Calculated properties

compound, space group, system, method, remark, result
Bi6GeSe2Te3, C2/m, -, LDA, -, density of states within about 0.4 eV of the Fermi level 0.505 states/eV per atom
Pb2Ru, P4/mmm, -, MACE-MPA-0 (machine-learned potential), -, volume 24 Å³/atom
stibivanite-2M (O5Sb2V), -, non-spin-polarized, optB86b-vdW+U, doubtful: it includes the strain energy of another functional's geometry, energy relative to the ferromagnetic start 938.8 meV per V atom
Ag3Au5Ti4, I4mm, ordered I4mm structure with 30% unlike-atom pairs, r2SCAN, -, theoretical band gap 0.0 eV
GaIO6Pb, P312, -, HSE06, -, volume 14 Å³/atom
NbCdI4, C2/m, on the lattice of VCdI4, vdW-DF-C09, "doubtful: a missing or small moment may come from starting with too little spin, or none", density of states within about 0.2 eV of the Fermi level 0.959 states/eV per atom
InPt2, I4/mmm, at 15 GPa, SCAN+rVV10, -, density of states within about 0.2 eV of the Fermi level 0.366 states/eV per atom; mean Fermi velocity 8.333 10⁵ m/s; enthalpy relative to the P63/mmc structure 42.11 meV/atom
Mg2La2Sb2O, I4/mmm, -, HSE06, -, bulk modulus 73 GPa
LaLi2S4Y, I-4m2, -, HSE06, -, formation energy -2.0 eV/atom
ordered Pd4Se0.5S0.5, P-4, "+1.6% [100] uniaxial strain, lateral dimensions fixed", PBEsol, -, theoretical band gap 0.0 eV
FeIn5Rh4, P4/mmm, same cell size and shape as FeCo4In5, r2SCAN, -, density of states within about 0.2 eV of the Fermi level 0.360 states/eV per atom; largest spin moment on one atom 2.399 μB
LaO6TaTi, P-31c, -, TASK, -, theoretical smallest direct gap 4.497 eV
AuCrPt6, P4/mmm, "AFM, alternating (110) planes", PBEsol, doubtful, energy relative to the ferromagnetic start 4.85 meV per Cr atom
Pb4Se2SnTe3, R3m, -, r2SCAN, -, lattice constant a 4.497 Å; lattice constant c 55.03 Å; density 7.692 g/cm³; mean distance to the nearest neighbour 3.156 Å
Al3FeMn2, P4/mmm, -, PBEsol, -, density of states within about 0.4 eV of the Fermi level 0.875 states/eV per atom; largest spin moment on one atom 2.067 μB
O, I4/mmm, "at 4 GPa, started as Fmmm", RPA@r²SCAN, doubtful: the cell's symmetry or starting geometry may have kept it from a lower structure, enthalpy relative to the I4/mmm structure 0.030 meV/atom